Crystal, Symmetry, Theory, RI (long-wavelength limit), High-frequency dielectric constant ε∞, n at 589 nm, Δn(λ → ∞), Birefringence at a wavelength of 589 nm, Abbe number Vd
KLi2CeI6, R3, r²SCAN+U shifted to the HSE06 gap, 1.81, 3.29, 1.85, 0.007, 0.008, 32
CdTcO4Cl, No. 12, r²SCAN shifted to the HSE06 gap, 1.91, 3.66, 1.98, 0.033, 0.036, 18